Hg2Hf5B8(0001) surface (P-3m1) by r2SCAN → work function Φ 4.66 eV